Computed values

| compound | system | theory | ¹³C isotropic hyperfine parameter a<sub>iso</sub> [MHz] | ¹³C anisotropic hyperfine parameter b (A∥ = a + 2b) [MHz] | spin-up minus spin-down electron count in the atom's Voronoi cell [electrons] | s contribution to the site's PAW-sphere spin magnetisation [electrons] | p-projected spin magnetization within the atom's PAW sphere [electrons] |
|---|---|---|---|---|---|---|---|
| diamond (carbon) | complex formed by a substitutional Ge atom and a substitutional O atom, charge +1, spin 1/2, about Cs symmetry, nucleus: C with 4 C at 1.53 to 1.55 Å, 2.33 Å from the atom with the most spin | HSE06 | 29.1 | 3.66 | 0.030 | 0.004 | 0.017 |